We ran DFT-PBEsol on the band of the bend of CH bonded to two C and Ru (mixed with the wag of CH2 bonded to two C; the 3rd highest in wavenumber of 8 such; one mode per cell) at the reacting site after the step Ru(chd)(CO)3 → Ru(chd)(CO)2* + CO (chd = 1,3-cyclohexadiene) on hydroxylated α-cristobalite SiO$_{2}$(101) (single silanols, 4.9 OH/nm²) (cell area 1.6 nm²) (remark: not checked against measurements; the product may have lower forms) and found that its per-cell infrared absorption intensity for light polarized normal to the surface is 0.4 km/mol.
We ran ωB97M-V//r2SCAN+rVV10 on a neutral Sb atom on N's site in GaN(0001) 2×2 (N adatoms, H-covered) (1.05 nm² surface cell) (remark: r2SCAN+rVV10 missed its lab check; includes a rearrangement of the surface) and found that its ΔE$_{seg}$(6→adatom), negative = favourable is -5.81 eV, its total-energy difference E$_{2nd}$ layer − E$_{6th}$ layer is -6.59 eV and its E$_{seg}$, 6th → 4th layer (negative if favorable) is -0.56 eV.
When an O atom (neighbours In at 2.09 Å (which has 5 O), In at 2.12 Å (5 O), In at 2.13 Å (6 O)) in amorphous ternary oxide containing indium and zinc in a mole ratio of 2 to 1 (pristine structure from quench run 1, 1 eV line broadening, absolute energy scale set by the measured peak of ZnO) is calculated with r2SCAN with a full core hole (remark: not checked against measurements; a learned potential made the glass), the cross section at the 1st of 2 maxima in the O K-edge NEXAFS spectrum is 1.17 Mb and the oxygen K-edge photoabsorption cross section at peak 2 of 2 is 0.68 Mb.
We ran DD-PBE0 on HSE06 geometries on a complex of an Al dopant on a Ga site and a Be dopant on a Ga site in beta-Ga$_{2}$O$_{3}$ (charge +1, spin 1, on the Ga site with 4 O at a mean 1.84 Å and the Ga site with 6 O at a mean 2.00 Å, about C1 symmetry, nucleus: Ga with 6 O at 1.91 to 2.18 Å, 2.18 Å from the atom with the most spin) and found that its ⁶⁹Ga quadrupolar coupling constant C$_{Q}$ is 27.8 MHz and its local spin population from Voronoi analysis is -0.005 electrons.
When a surface O atom (bonded to 5 La; 3.3 Å below the adsorbate-free surface's top heavy atom) beside the adsorbed product of the step O-Zr(NEtMe)3* + H2O → O-Zr(NEtMe)2(OH)* + HNEtMe (earlier: Zr(NEtMe)4 binds at O-H and loses NEtMe as HNEtMe) on hydroxylated (0001) surface of hexagonal La$_{2}$O$_{3}$ with 10.0 OH groups per nm² (θ = 0.83 nm⁻²) is calculated with r2SCAN ΔSCF on r2SCAN+rVV10 geometries (remark: its lab check passed, but had no case like this; one of several forms of this termination; the surface is metastable, as it has a lower form; the substrate's O line converged slowly; the product may have lower forms; a little less sure, as it converged slowly), the ΔE$_{B}$(O 1s) relative to the substrate line is -0.43 eV and the O 1s final-state shift vs. the substrate line is -0.15 eV.
When Ga-doped Σ3 (112)[1$\bar{1}$0] symmetric tilt grain boundary in bcc Mo (substitutional at the most compressed Mo site, one solute per 0.73 nm²) is calculated with DFT-r2SCAN (remark: this method missed its lab check), the energy change on moving the solute from a substitutional site in bulk Mo to the segregation site is 0.07 eV.
We ran HSE06 ΔSCF on r2SCAN+rVV10 geometries on a surface O atom (bonded to 3 Zr, and to B of the adsorbate; 0.8 Å below the adsorbate-free surface's top heavy atom) beside intact adsorbed BCl3 on hydroxylated ($\bar{1}$11) surface of monoclinic ZrO$_{2}$ with 4.5 bridging OH groups per nm² (θ = 0.75 nm⁻²) (remark: its lab check passed, but had no case like this; a bond of the surface opens) and found that its binding energy E$_{b}$ of the oxygen 1s level with respect to the vacuum level of the surface without adsorbates (calibrated to one measured line) is 536.35 eV and its ΔE$_{B}$(O 1s) relative to the substrate line is 1.71 eV.
We ran DFT-r2SCAN on an O atom (bonded to 2 Ga and 1 Zn; 3.09 Å from the defect) at an O vacancy holding two H (charge +2; as one H on metal and a hydroxyl; the missing O was bonded to 2 Ga and 1 Zn; nearest metals Ga at 1.7 Å, Zn at 2.0 Å, Ga at 2.5 Å, Zn at 2.9 Å and Ga at 3.1 Å) in amorphous ternary oxide containing gallium and zinc in a mole ratio of 2 to 1 (remark: such values missed their lab check; a learned potential made the glass; includes a lasting rearrangement of the glass) and found that its ¹⁷O C_Q is 5.43 MHz and its EFG asymmetry parameter η is 0.59.
When a single Nb adatom on the Os(0001) surface is calculated with r2SCAN+rVV10, the closest Os separation at the diffusion saddle point (lowest-barrier hop) is 2.39 angstrom, the height above the topmost atom of the clean surface at the saddle point of the lowest-barrier hop is 1.91 angstrom, the Bader charge in the transition state (TS) of the easiest hop is 0.96 e and the absolute value of the Hirshfeld-projected spin moment on the adatom, easiest-hop TS is 0.00 Bohr magnetons.
When an O atom (bonded to 2 In and 1 Ga; 3.05 Å from the defect) at an O vacancy (charge +2; the missing O was bonded to 3 In; nearest metals In at 2.2 Å, In at 2.4 Å, In at 2.7 Å, Ga at 2.8 Å and Zn at 3.3 Å) in amorphous In-Ga-Zn-O (In:Ga:Zn = 2:3:1) is calculated with LAK on r2SCAN geometries (remark: such values missed their lab check; a learned potential made the glass), the ¹⁷O C_Q is 5.97 MHz.
When the P21/c monoclinic phase of Hf$_{0.5}$Zr$_{0.5}$O$_{2}$ with Pr dopants at 12.5% of cation sites and charge-neutralizing O vacancies at 3.12% of sites (zero pressure, one Hf$_{14}$Zr$_{14}$Pr$_{4}$O$_{62}$ SQS) is calculated with r2SCAN+rVV10, the Pr effective coordination number is 6.7, the average bond length l$_{av}$ of Pr is 2.369 angstrom, the Hf effective coordination number is 6.5, the average bond length l$_{av}$ of Hf is 2.122 angstrom, the Zr effective coordination number is 6.5 and the average bond length l$_{av}$ of Zr is 2.140 angstrom.
When CH$_{3}$C(CH$_{2}$)NH$_{2}$ on Co/Si-terminated CoSi$_{2}$(110) is calculated with RPBE//rev-vdW-DF2 (remark: the same calculation in rev-vdW-DF2 missed its lab check), the adsorption energy (negative values indicate binding) is -0.66 eV and the energy of formation from CH$_{4}$(g), NH$_{3}$(g) and H$_{2}$(g) is 2.99 eV.
We ran HSE06 ΔSCF on r2SCAN geometries on an In atom (neighbours O at 2.09, 2.12, 2.22 and 2.31 Å; H at 1.75 Å; nearest metal In at 3.13 Å; 1.75 Å from the defect) at an O vacancy holding two H (charge +2; as one H on metal and a hydroxyl; the missing O was bonded to 3 In and 1 Zn; nearest metals Zn at 1.7 Å, In at 2.0 Å, In at 2.6 Å, In at 3.0 Å and In at 3.6 Å) in amorphous In-Zn oxide (In:Zn = 1:3) (remark: not checked against measurements; a learned potential made the glass; without the cell's charged background, about 0.2 eV higher per unit of positive charge) and found that its In 3d chemical shift in binding energy, referenced to the average of all In sites in the defect-free film is -0.03 eV.
We ran DD-RSH-CAM on a Pb dopant on an Al site in cubic indium aluminum phosphide (InAl$_{3}$P$_{4}$) (#215) (ordered alloy) (remark: spin-orbit coupling matters here, and is left out; this method missed its lab check) and found that its (+/0) charge transition level above the VBM is 1.83 eV, its (+/0) charge transition level below the CBM is 0.72 eV, its (0/-) charge transition level above the VBM is 2.24 eV and its (0/-) charge transition level below the CBM is 0.31 eV.
When a complex of a La dopant on a Zr site and a W dopant on a Hf site in hafnium zirconium oxide (HfZrO$_{4}$) (#7) (polar orthorhombic phase, Hf and Zr in alternate (001) planes, charge -1, spin 1, about C1 symmetry, nucleus: Zr with 7 O at 2.04 to 2.25 Å, 3.43 Å from the atom with the most spin) is calculated with DD-PBE0 on HSE06 geometries (remark: hardly checked against measurements for such a metal; the isotropic part lacks core polarization), the axial hyperfine parameter b of ⁹¹Zr (defined by A∥ = a + 2b) is -0.32 MHz.
We ran LAK on r2SCAN geometries on a Ga atom (bonded to 4 O; 2.97 Å from the defect) at interstitial H (charge -1; as a hydroxyl; nearest metals Zn at 2.3 Å, Zn at 2.4 Å, In at 3.0 Å, Ga at 3.0 Å and In at 3.0 Å) in a-InGaZnO$_{4}$ (cooling rate 270 K/ps) (remark: such values missed their lab check; a learned potential made the glass; metals trap two of the electrons, and in HSE06 such forms are almost never as stable as charge +1) and found that its ⁷¹Ga quadrupolar coupling constant C_Q is 15.5 MHz.
We ran LDA on r2SCAN+rVV10 geometries on a free-standing (001) film of 6 cation layers cut from polar orthorhombic (Pca21) ZrO2 (polar axis c, 1×2 cell, with 2 × (OH⁻ added on the positive face and H⁺ added on the negative face), doped with 1 Nb for Zr and 1 N for O per 53 Å² cell, dopants in the outermost cation layer at the polarization's negative face) (remark: not checked against measurements; sensitive to the arrangement of H) and found that its change in the vacuum level difference across the slab relative to the undoped slab (positively polarised face minus negatively polarised face) is -1.07 eV.
When the reaction TaCl5 → TaCl4* + Cl* (dissociative adsorption) on bare Ta(110) (1.23 nm² cell) is calculated with rev-vdW-DF2//r2SCAN+rVV10 (remark: not checked against measurements; other bonds change too), the energy change on going from the separated reactants to the product is -5.61 eV.
We ran detailed balance with unit sticking on RPBE//rev-vdW-DF2 on the MoOI$_{3}$–MoSi$_{2}$(110) adsorption system (tetragonal substrate, molybdenum/silicon surface termination) (remark: the same calculation in rev-vdW-DF2 missed its lab check on binding energies) and found that its log10 of the thermal desorption rate constant k$_{des}$ in s⁻¹ at 200 °C is -15.5, its log10 of the thermal desorption rate constant k$_{des}$ in s⁻¹ at 300 °C is -9.4 and its log10 of the thermal desorption rate constant k$_{des}$ in s⁻¹ at 400 °C is -5.2.
When a surface Hf atom (bonded to 6 O, and to N of the adsorbate; 2.0 Å below the adsorbate-free surface's top heavy atom) beside intact adsorbed aniline on hydroxylated monoclinic ($\bar{1}$11) HfO$_{2}$ with surface densities of 2.3 × 10¹⁴ cm⁻² terminal OH, 2.3 × 10¹⁴ cm⁻² bridging OH and 2.3 × 10¹⁴ cm⁻² H$_{2}$O (θ = 0.76 nm⁻²) is calculated with r2SCAN ΔSCF on r2SCAN+rVV10 geometries (remark: its lab check passed, but had no case like this; its calibration, in a metal, may not carry over; less sure for a transition metal in a compound), the binding energy E$_{b}$ of the hafnium 4f7/2 level with respect to the vacuum level of the surface without adsorbates (calibrated to one measured line) is 21.03 eV.
We ran r2SCAN+rVV10 on a short-circuited SrNbO$_{3}$/KNbO$_{3}$/SrNbO$_{3}$ (001) capacitor with a tetragonal P4mm film and NbO$_{2}$-terminated electrodes (17 cation planes thick, ending in KO, cubic perovskite SrNbO3 strained to fit the film, started as one domain, polarity named as it started, at the interface that the polarization points away from) (remark: not checked against measurements; the film split into two opposed domains, so its polarization and field are only means) and found that its interplanar distance from the film's interfacial cation layer to the nearest electrode plane is 2.20 angstrom, its corrugation of the electrode plane nearest the film is 0.25 angstrom, its Bader charge summed over the near half of the electrode, per interface area is 2.54 e/nm², its Bader atomic charge averaged over the film's outermost O atoms is -1.20 e and its signed distance from the film's outermost cation plane to its outermost oxygen atom (outward positive) is 0.19 angstrom.
We ran LAK on r2SCAN geometries on an H atom (neighbours In at 1.80 Å (which has 4 O), Zn at 1.85 Å (3 O); nearest O at 2.80 and 2.81 Å) at an O vacancy holding one H (charge 0; as H on metal; the missing O was bonded to 2 In and 1 Zn; nearest metals Zn at 1.8 Å, In at 1.8 Å, In at 3.3 Å, Ga at 3.5 Å and In at 3.5 Å) in amorphous In-Ga-Zn oxide (In:Ga:Zn = 4:2:3) (remark: not checked against measurements; a learned potential made the glass; it may ionize in a larger cell; this form is never the stable one in HSE06) and found that its isotropic ¹H HFCC is 18.4 MHz, its weakest principal hyperfine coupling to the hydrogen-1 nucleus is 17.5 MHz, its ¹H hyperfine interaction along the principal axis of second-strongest coupling is 17.9 MHz and its principal hyperfine parameter A$_{ii}$ of ¹H (largest in magnitude) is 19.7 MHz.
We ran transition-state theory on RPBE//r2SCAN+rVV10 on the etch step (*Ge)2(*GeH)Si(OH) + H2O(g) + H2O(g) → (*Ge)2Si(OH)2 + *GeH2 + H2O(g) (H2O breaking the Si-Ge dimer bond, with a second H2O as the proton's relay) on Si0.5Ge0.5(100), with OH on each dimer's Si and H on its Ge, on alternate sides of the row (at the Si that starts bonded to O at 1.66, Ge at 2.39, Ge at 2.39 and Ge at 2.46 Å, whose 2.46 Å bond breaks, 1.22 nm² cell) (remark: r2SCAN+rVV10 missed its lab check on barriers; a higher saddle may lie on the way; one random arrangement of the alloy) and found that its log10(k/s⁻¹) for barrier crossing from the adsorbed state at 25 °C is -11.2, its log10(k/s⁻¹) for barrier crossing from the adsorbed state at 250 °C is -1.9 and its log10(k/s⁻¹) for barrier crossing from the adsorbed state at 600 °C is 3.0.
When an adsorbed silicon atom on the Si-terminated surface of (110)-oriented C49 ZrSi$_{2}$ (surface atoms displaced to the lowest-energy structure found in the as-cut cell) is calculated with DFT-PBEsol (remark: not checked against measurements; its lowest form is Si vacancy plus 2 × Si adatom; may not be converged with the cell's size; this form of the face wouldn't be stable in equilibrium), the effective formation energy (stoichiometric bulk reference, 300 °C) is -0.19 eV.
When In on Al's site in ScAl (Pm-3m) (rich limits set by the pure elements or spontaneous vacancies, ignoring other compounds) is calculated with RPBE on r2SCAN geometries (remark: not checked against measurements), the defect formation energy of dissolved In, Sc-rich chemical potentials, bulk In reference is -0.58 eV and the defect formation energy of dissolved In, Al-rich chemical potentials, bulk In reference is 0.28 eV.
We ran DFT-r2SCAN on an isolated [110] nanowire with a diameter of 1.27 nm, made of cubic tantalum carbide (TaC) (#225) (36 atoms per unit cell, composition Ta$_{18}$C$_{18}$) (remark: not checked against measurements; magnetic here, unlike the bulk, perhaps spuriously) and found that its formation energy per atom relative to the parent bulk crystal at 0 K is 0.706 eV per atom and its excess energy normalized by the nominal surface area at 0 K is 3.23 J/m2.
When a pair of substitutional aluminum (replacing tungsten) and interstitial oxygen atoms in cubic W (#229) (separated by 4.78 Å, 1 host atom adjacent to both, 4 W around O, 108-site supercell) is calculated with PBEsol on rescaled r2SCAN geometries (remark: not checked against measurements; the interaction reaches far, so further shells and periodic images may matter), the binding energy (positive for attraction) is 0.195 eV.
When the gas-phase protolysis PtH(CH3)(cod) + H2 → PtH2(cod) + CH4 (cod: 1,5-cyclooctadiene) is calculated with ωB97X-D3(BJ), the reacting Pt-C bond length in reactant 1 is 2.06 angstrom, the MBO of the reacting Pt–C bond in reactant 1 is 0.91, the first reactant's Hirshfeld charge on platinum is 0.27 e, the length of the reacting H–H bond in the second reactant is 0.76 angstrom and the second-reactant H–H Mayer bond order for the bond that reacts is 1.00.
When the C adatom on the Al-terminated Al$_{3}$Ta(110) surface (1.4 C/nm², most stable site) is calculated with r2SCAN+rVV10 on rescaled rev-vdW-DF2 geometries (remark: the same calculation in rev-vdW-DF2 missed its lab check on pure metals), the C adsorption energy relative to gas-phase CH$_{4}$ − 2 H$_{2}$ (negative = exothermic) is 2.94 eV.
When a Hf atom (bonded to 6 O at 2.04 to 2.17 Å; 2.1 Å from the defect's centre; 1.6 Å into the monoclinic HfO2 from the interface) at an O vacancy (charge +2; 0.7 Å into the monoclinic HfO2 from the interface) in a stack of monoclinic HfO$_{2}$(001) film on an amorphous SiO$_{2}$ substrate is calculated with DFT-HSE06 (remark: one small model of the interface), the ground-state intrinsic atomic orbital (IAO) charge on the hafnium atom is 1.58 e.
We ran r2SCAN+rVV10 on Pca2₁ HfO$_{2}$ with an uncompensated oxygen-vacancy concentration of 3.12% of the O sublattice (lattice-matched to the (111) plane of the polar phase at +2% biaxial strain, in its own lowest-energy orientation, Hf$_{32}$O$_{62}$ supercell) and found that its cell volume normalized per cation site is 33.74 Å3 and its in-plane film stress, averaged over the two in-plane directions (tensile > 0) is 6.8 GPa.
We ran DFT-HSE06 on a Nb dopant on an Al site in sapphire (Al$_{2}$O$_{3}$) (spin-polarized, total moment 1 μB at charge state +1 and 2 μB at charge state 0) and found that its generalized coordinate change ΔQ, charge states +1/0 is 1.15 amu^½ Å and its ΔR$_{max}$ between charge states +1 and 0 is 0.10 angstrom.